Computed values

Within r2SCAN+rVV10, a surface Al atom (bonded to 6 Ru and 3 Al, and to In of the adsorbate; 0.2 Å below the adsorbate-free surface's top heavy atom) beside intact adsorbed InMe3 on clean (110) surface of RuAl (adsorbed at an areal density of 1.00/nm²) (remark: at best metastable, as a reacted form is lower) is found to have a shortest bond length Al-Ru of 2.42 Å, a longest bond length Al-Ru of 2.61 Å, a shortest bond length Al-Al of 2.81 Å, a longest bond length Al-Al of 2.92 Å and a bond length Al-In (to the adsorbate) of 2.68 Å.